{"compound": "Σ3 (110) twist grain boundary in bcc Mo", "system": "uniaxially strained along the GB normal at 0 K with no lateral relaxation, 39-site bicrystal, minimum width 2.7 Å, GB spacing 15 Å", "method": "RPBE", "remark": "not checked against measurements; too small to tell from the scatter between runs", "ideal tensile strength change with respect to the single crystal strained the same way in a minimal cell [%]": -9.9}